Computed values

cooperite (PtS), (101) surface, 18.1 Å film | hybrid DFT (HSE06) | calculated minimum direct band gap: 1.553 eV; vs observed: bulk PtS (P42/mmc): band gap 0.64 eV (thermal gap)
γ′-NbCo₃ (111) surface, 12.4 Å film | DFT (PBEsol) | electron work function: 4.99 eV